Calculated properties

SnPb3Se2Te2 [R3m] | HSE06 hybrid DFT | computed Eg: 0.68 eV